revTPSS predicts that L12 Fe3Ga [Pm-3m] has a formation energy per atom of -0.19 eV per atom.

r²SCAN+D3(BJ) gives monoclinic HfTe4Ti [P2/c] a formation energy per atom of -0.90 eV per atom.

vdW-DF predicts that tetragonal Ga2S6Sr3 [I4/mmm] has a formation energy per atom of -1.62 eV per atom.

DFT-HSE06 gives orthorhombic Cl2Cs3ORb [Immm] a formation energy per atom of -1.56 eV per atom.

SG4 predicts that PdAu8 [I4/mmm] has a formation energy per atom of -0.04 eV per atom.

DFT-PBEsol gives orthorhombic B6NP5 [Pmm2] a formation energy per atom of -0.39 eV per atom.

DFT (LDA) gives Hg3Mg5S7Se [P3m1] (remark: doubtful: it includes the strain energy of another functional's geometry) a formation energy per atom of -1.01 eV per atom.

DFT-HSE06 predicts that cubic F6Fr2Pd [Fm-3m] has a formation energy per atom of -2.18 eV per atom.